DFT results

rVV10 gives a 2D form of W$_{3}$Ta$_{2}$S$_{8}$Se$_{2}$ (No. 8) (2-layer) a calculated band gap of 0.00 eV.
DFT (r2SCAN) gives HfRuNiSi2 (I-4m2) an enthalpy of formation of -0.75 eV atom⁻¹.
DFT (PBEsol) predicts that Ta2Nb3 (Fmmm) has a volume of 17.6 Å³ per atom.
DFT (r2SCAN) gives Nb$_{2}$Zr$_{2}$CN$_{3}$ (No. 160) a length of lattice vector a of 3.200 angstrom, a unit-cell parameter c of 31.28 angstrom, a density of 7.583 g/cc, a mean NN distance of 2.238 angstrom and a minimum distance between any two atoms of 2.214 angstrom.
DFT (LDA) gives the (1 1 0) facet of Mg-Au-In compound MgAuIn (No. 216) (6.8 Å slab) a workfunction of 4.09 eV.
hybrid DFT (HSE06) gives Sn on the Rh site in a sheet of RhSbS$_{3}$ (1 out of 8) (remark: doubtful: a missing or small moment may come from starting with too little spin, or none) a calculated maximum gap around the Fermi energy of 0.551 eV and a calculated electronic gap between occupied and empty levels of 0.000 eV.
PET-MAD-S 1.6 (machine-learned potential) predicts that P on the Sb site (4-fold site) in barium palladium zinc antimonide (BaPdZnSb$_{2}$) (No. 67) (1 out of 12) has a ΔE$_{sub}$ of 0.28 eV.
DFT (r2SCAN) predicts that a (10-10)-cut slab of Hf-Ni-Zn-In compound Hf$_{2}$Ni$_{4}$ZnIn (~7 Å thick, outermost Ni replaced by Co) has a workfunction of 4.19 eV.